- clean (111) surface of rhodium, surface Rh atom (bonded to 9 Rh, and to F of the adsorbate; level with the adsorbate-free surface's top heavy atom; one of 6 alike) beside reacted XeF2 (split into Xe (on Rh) and 2 × F (on Rh)), adsorbate coverage of 1.01 per nm²: PBEsol ΔSCF on r2SCAN+rVV10 geometries (remark: its lab check passed, but had no case like this; other products may be lower) Rh 3d5/2 core-level binding energy (CLBE, Fermi-level reference, aligned to one measured peak) 306.84 eV, Rh 3d5/2 core-level shift with respect to the substrate line -0.38 eV